With LAK, we obtain for rhombohedral RbInS2 [R-3m] a formation energy of -1.19 eV/atom.
With optB88-vdW, we obtain for trigonal CsSrInBr6 [P312] (remark: doubtful: it relaxed to a cell whose proportions differ from the given one's by over 8%) an electron effective mass of 0.63 m_e.